* GaBP2 [P3m1, trigonal], (0001)-plane biaxial strain: +3%: MS2 strain-induced change in total energy 21.35 meV/atom, average in-plane normal stress (+ tensile, − compressive) 6.927 GPa
* RbO3Br [R3m], +0.5% biaxial strain in the (0001) plane: PBEsol strain-induced change in total energy 0.028 meV/atom, average in-plane normal stress (+ tensile, − compressive) 0.226 GPa
* Al2InP2As [I-4m2, tetragonal], (001)-plane biaxial strain: -3%: PET-OMAD-S (machine-learned potential) strain-induced change in total energy 13.20 meV/atom, average in-plane normal stress (+ tensile, − compressive) -3.211 GPa
* AlB2P2As [I-4m2, tetragonal], uniaxial strain ε = +1% along [001]: LDA strain-induced change in total energy 1.014 meV/atom, uniaxial stress σ (positive in tension) 2.228 GPa
* InNaSe2 [R-3m, rhombohedral], (0001) plane strained biaxially by +3.6%, remaining dimensions unchanged: PBE+rVV10L strain-induced change in total energy 20.03 meV/atom, average in-plane normal stress (+ tensile, − compressive) 3.415 GPa
* zinc-blende SiGe [F-43m], -1% biaxial strain in the (001) plane: Tersoff (force field) strain-induced change in total energy 2.065 meV/atom, average in-plane normal stress (+ tensile, − compressive) -1.570 GPa
* hexagonal diamond silicon [P6_3/mmc, hexagonal], +1.5% strain along [11-20], no Poisson relaxation: modified Tersoff (force field) strain-induced change in total energy 2.789 meV/atom, uniaxial stress σ (positive in tension) 2.953 GPa
* vacancy-ordered double perovskite cesium hexachlorostannate, (001)-plane biaxial strain: +1%: PBEsol strain-induced change in total energy 0.188 meV/atom, average in-plane normal stress (+ tensile, − compressive) 0.166 GPa
* β-lithium antimonide, uniaxial strain ε = +1.6% along [110]: PET-OMat-S+D3(BJ) (machine-learned potential) strain-induced change in total energy 0.901 meV/atom, uniaxial stress σ (positive in tension) 1.086 GPa
* Al3Pt2 [P-3m1, trigonal], (0001)-plane biaxial strain: -1.5%: MEAM (force field) strain-induced change in total energy 7.678 meV/atom, average in-plane normal stress (+ tensile, − compressive) -5.146 GPa
* diamond-cubic Ge [Fd-3m], +1.5% biaxial strain in the (001) plane, other dimensions held: LAK strain-induced change in total energy 5.030 meV/atom, average in-plane normal stress (+ tensile, − compressive) 2.103 GPa
* wurtzite zinc oxide, (0001) plane strained biaxially by +3.6%, remaining dimensions unchanged: PBEsol (remark: doubtful) strain-induced change in total energy 25.99 meV/atom
* tetragonal BaO2 [I4/mmm], +3% shear strain between [110] and [001]: r2SCAN strain-induced change in total energy 1.486 meV/atom, shearing stress (τ) 0.949 GPa
* NaCl-type strontium telluride, (111) plane strained biaxially by +3.6%, remaining dimensions unchanged: PET-OMat-S (machine-learned potential) strain-induced change in total energy 21.44 meV/atom, average in-plane normal stress (+ tensile, − compressive) 2.326 GPa
* 6H-silicon carbide, uniaxial strain ε = -0.8% along [0001]: PBEsol strain-induced change in total energy 1.136 meV/atom, uniaxial stress σ (positive in tension) -4.334 GPa
* zinc-blende InP [F-43m], -2% biaxial strain in the (110) plane: vdW-DF-cx strain-induced change in total energy 8.165 meV/atom, average in-plane normal stress (+ tensile, − compressive) -2.524 GPa
* AuScGe [P6_3mc, hexagonal], (0001)-plane biaxial strain: -0.5%: PBE strain-induced change in total energy 0.767 meV/atom, average in-plane normal stress (+ tensile, − compressive) -1.232 GPa
* AlBP2 [P-4m2, tetragonal], (110) plane strained biaxially by -2.25%, remaining dimensions unchanged: PBE strain-induced change in total energy 14.40 meV/atom, average in-plane normal stress (+ tensile, − compressive) -6.633 GPa
* perovskite potassium magnesium hydride, uniaxial strain ε = -0.75% along [111]: PET-MAD-S 1.6 (machine-learned potential) strain-induced change in total energy 0.224 meV/atom, uniaxial stress σ (positive in tension) -0.768 GPa
* cristobalite-type boron phosphate [I-4, tetragonal], (110)-plane biaxial strain: +1.5%: r2SCAN strain-induced change in total energy 2.153 meV/atom, average in-plane normal stress (+ tensile, − compressive) 2.740 GPa
* rutile SnO2 [P42/mnm], -4.5% biaxial strain in the (001) plane: r2SCAN+D3(BJ) strain-induced change in total energy 55.98 meV/atom, average in-plane normal stress (+ tensile, − compressive) -16.77 GPa
* Ge3Si [P3m1, trigonal], (0001)-plane biaxial strain: -3%: r2SCAN strain-induced change in total energy 27.64 meV/atom, average in-plane normal stress (+ tensile, − compressive) -6.925 GPa
* c-boron arsenide, +2.4% strain along [001], no Poisson relaxation: GFN1-xTB (tight binding) strain-induced change in total energy 6.668 meV/atom, uniaxial stress σ (positive in tension) 6.697 GPa
* sphalerite zinc selenide, (111)-plane biaxial strain: +2%: AM05 strain-induced change in total energy 6.616 meV/atom, average in-plane normal stress (+ tensile, − compressive) 2.416 GPa